First-principles data

| formula | system | functional | remark | classical turning point at 3000 eV [Å] |
|---|---|---|---|---|
| S + Zr system (two neutral atoms in free space) | lowest state identified, atoms colliding head-on, vs. initial relative kinetic energy | scalar-relativistic MP2 | not checked against measurements | 0.3606 |